{"formula": "Ca2AuCu4As3", "sg": "P-4m2", "case": "+1.2% (001) biaxial strain", "xc": "HSE", "calculated band-gap energy [eV]": 0.0}
{"formula": "Ba2ZrS2Te2", "sg": "I4/mmm", "xc": "HSE", "ΔE_f [eV/atom]": -1.9}
{"formula": "MgBe3SeTe3", "sg": "Amm2", "xc": "HSE", "calculated band-gap energy [eV]": 2.2}
{"formula": "ordered Ba0.25Sr0.75O2", "sg": "Pmm2", "xc": "DD-r²SCANH", "calculated E_g (direct) [eV]": 6.481, "optical transition energy (median) [eV]": 13.62}
{"formula": "InGaAl2P4", "sg": "P222", "xc": "HSE", "remark": "doubtful: it includes the strain energy of another functional's geometry", "ΔE_f [eV/atom]": 0.0}
{"formula": "Mn2GeCl6", "sg": "C2/m", "case": "spins 90° spiral", "xc": "HSE", "highest spin magnetic moment among all atomic sites [μB]": 4.502}
{"formula": "TaTi2Se6", "sg": "C2/m", "case": "-1.2% biaxial strain in the (001) plane", "xc": "optB88-vdW", "calculated band-gap energy [eV]": 0.0}
{"formula": "ZnBi2Te", "sg": "R3m", "case": "using the ZnSb2Te cell parameters", "xc": "PBEsol+D3", "bulk modulus K [GPa]": 58}
{"formula": "BeHg4Te5", "sg": "I-4", "case": "+0.8% (001) biaxial strain", "xc": "optPBE-vdW", "volume per atom [Å^3/atom]": 34}
{"formula": "CoPtNi3Al5", "sg": "I4/mmm", "xc": "OFR2", "remark": "doubtful: it includes the strain energy of another functional's geometry", "energy measured from that of the P4mm ordering with an unlike-pair fraction of 18% [meV per atom]": 5.258}
{"formula": "TcF6", "sg": "R-3", "case": "at 1 GPa", "xc": "r²SCAN+D3(BJ)", "electronic density of states near the Fermi level (within about 0.2 eV) [states/eV per atom]": 1.685}
{"formula": "Pb2CdS3", "sg": "I4/mmm", "case": "+1.5% biaxial strain in the (110) plane, other dimensions held", "xc": "SevenNet-0 (machine-learned potential)", "E_strain [meV per atom]": 3.187, "average of the two in-plane principal stresses (tension taken as positive) [GPa]": 1.232}